Simulation summary

## orthorhombic Mg5In4Sn2 (Pbam, #55), 119Sn Mössbauer resonance
r2SCAN results
isomer shift against CaSnO3 or SnO2 (Sn): 2.29 mm/s
quadrupole splitting (Sn): 0.91 mm/s
field gradient Vzz (Sn): -10.9 ×10²¹ V/m²
field gradient's asymmetry (Sn): 0.23